Simulation summary

When Cu substituting for Cd (site 1 of 3) in MgCd3Hg3S7 (P1) (1 in 6) is calculated with r2SCAN-L (remark: doubtful: the moment doesn't fit the electron count, so bands are partly filled on this k-mesh), the net spin moment of the cell is 0.560 μB and the largest spin moment on one atom is 0.202 μB.
When neutral V_Sn (site 1 of 2) in Sn3SiO8 (Immm, No. 71) (36 atoms per supercell) is calculated with TASK, the net spin moment of the cell is 4 μB and the largest spin moment on one atom is 0.571 μB.